{"formula": "MgSn2O3", "sg": "#62", "case": "(100) surface, terminated by O over MgSn and Sn, from the bulk band edges", "xc": "HSE06", "ionization energy [eV]": 5.0}
{"formula": "SbAs3Te6", "sg": "P21/m", "case": "(10-3) surface, ending in Te over AsTe, Sb, half a plane of Te and 2 Te, from the bulk band edges", "xc": "r²SCAN+rVV10", "ionization energy [eV]": 4.8}
{"formula": "YBi15O24", "sg": "Pm", "case": "(011) surface, ending in 2 O over O and 2 O, from the bulk band edges", "xc": "r2SCAN", "ionization energy [eV]": 5.7}
{"formula": "NiGeO3", "sg": "#51", "case": "(001) surface, terminated by O over Ge and 2 O, from the bulk band edges", "xc": "r²SCAN+U", "ionization energy [eV]": 7.6}
{"formula": "AgCuHgGeS4", "sg": "#82", "case": "(101) surface, terminated by half a plane of Hg over S, from the bulk band edges", "xc": "r2SCAN", "ionization energy [eV]": 5.3}
{"formula": "ordered Mg0.5Cd0.5Te", "sg": "#156", "case": "(10-10) surface, terminated by MgTe over CdTe, from the bulk band edges", "xc": "HSE06", "ionization energy [eV]": 6.0}
{"formula": "Cs3LaBr6", "sg": "C2/c", "case": "(100) surface, ending in 0.5 Cs (out of 2 Cs) over 3 Br, Cs, La, Cs, 3 Br, 2 Cs and 2 Br, from the bulk band edges", "xc": "r²SCAN+rVV10", "ionization energy [eV]": 5.2}
{"formula": "Ba5V5O14", "sg": "#164", "case": "(01-11) surface, terminated by Ba over O, from the bulk band edges", "xc": "r2SCAN", "ionization energy [eV]": 2.0}